With HSE, we obtain for oxygen-site nitrogen (N_O) in tetragonal SrTiO₃ (site 4a at 0 0 0.25) (remark: By its imaginary polar vibration the perfect crystal would distort at 0 K, and these numbers are for the undistorted form) a transition level above valence band (+3/+2) of 1.11 eV and a transition level below conduction band (+3/+2) of 2.28 eV.

Calculations on a (011)-oriented surface of Ba(N₃)₂ in P2₁/m (terminated by 4 N, with N beneath) with r²SCAN yield a surface energy of 0.27 J/m2.

Calculations on the aluminum–silicon complex (Al_Zr–Si_Hf) in ordered Hf₀.₅Zr₀.₅O₂ in Pc (an ordered alloy) with PBE0 (remark: some electrons of Al_Zr–Si_Hf(-2) may be the host's own; some electrons of Al_Zr–Si_Hf(-3) may be the host's own) yield a transition level above valence band (-2/-3) of 5.65 eV.

Calculations on the (001) surface of chalcopyrite MgSiP2 in I-42d (ending in half a plane of P over MgSi, from the bulk band edges) with r²SCAN yield an electron affinity of 4.25 eV.

Calculations on a (111)-oriented surface of FeSi-type OsSi in P2₁3 (terminated by a half-occupied layer of Os, with Si beneath) with r²SCAN yield a work function of 5.05 eV.

Calculations on a (0001)-oriented surface of ZrP₂Se₆ in R3 (terminated by 3 Se, with P beneath, from the bulk band edges) with r2SCAN+rVV10 yield an ionization energy of 6.30 eV.

With r²SCAN, we obtain for a (001)-oriented surface of YRh₂GeSi in I4mm (Ge-terminated, with 2 Rh beneath) a work function of 4.54 eV.

With r²SCAN, we obtain for an isolated Sb impurity in Ta₂Si in I4/mcm (remark: it replaces Si) a heat of solution at saturation of 1.89 eV and a change of volume of 9.8 Å³ per solute atom.